Calculated properties

GGA-PBEsol gives CaPt3Al2 (space group P6/mmm, #191) a volume of 17.4 Å³/atom.
LDA predicts that TiNbSnC (space group P-6m2, #187) has a density of states within about 0.2 eV of the Fermi level of 0.574 states/eV per atom.
GGA-PBEsol predicts that LuTaO4 (space group I-4m2, #119) (remark: doubtful: the cell is unstable against strain in DFT) has an elastic constant C11 of 358.3 GPa, an elastic constant C12 of 101.8 GPa, an elastic constant C13 of 127.8 GPa, an elastic constant C33 of 197.0 GPa and an elastic constant C44 of -7.02 GPa.
In experiments on H2 (solid, P63/mmc), the optical gap is 11.1 eV (solid hydrogen, absorption edge, approximate). GW (G0W0@r²SCAN) gives H (space group Pa-3, #205) (remark: doubtful: the pseudopotential, basis or grid may have caused an error) a calculated band gap of 15.28 eV.
r²SCAN predicts that ordered Ta0.5Nb0.5Co3 (space group P4/mmm, #123) has a resistivity at 300 K of 10.2 μΩ cm.
MACE-MPA-0 (machine-learned potential) gives ScInCO (space group P6_3mc, #186) a bulk modulus of 110 GPa.
GGA-PBEsol predicts that ordered Pd3In1.5Ga0.5Ti (space group Cmmm, #65) has a lowest optical phonon at the zone centre (negative if imaginary) of 34.38 cm⁻¹.
PET-OMat-S (machine-learned potential) predicts that Cu2ZnGeS2Te2 (space group Fmm2, #42) (pressurized to 4 GPa) (remark: without LO-TO splitting) has a highest zone-center phonon of 315 cm-1.
r²SCAN gives Hf2SnPtSe8 (space group P3m1) a hole mass (harmonic mean over directions) of 1.177 m_e.
HSE gives ordered In0.75Al0.25P0.25As0.75 (space group Pmm2, #25) (pressurized to 1 GPa) a lowest optical phonon at the zone centre (negative if imaginary) of 50.07 cm⁻¹.
Measurements on GaSe (β) find a band gap of 2.1 eV (single crystal). HSE06+D3(BJ) predicts that GaSe (space group Fm-3m, #225) has a calculated band gap of 0.00 eV.
GGA-PBEsol gives monoclinic NiP2 (remark: without LO-TO splitting) a highest zone-center phonon of 461 cm-1.